Calculated properties

Calculations on AlGaP2 [P-4m2] with PBE0 (remark: doubtful: it includes the strain energy of another functional's geometry) yield a mixing enthalpy with respect to F-43m AlP and F-43m GaP of 2.690 meV per atom. Calculations on ordered Al0.25Ga0.75P [P-43m, cubic] with DFT (PBEsol) yield a mixing enthalpy with respect to F-43m AlP and F-43m GaP of 3.146 meV per atom.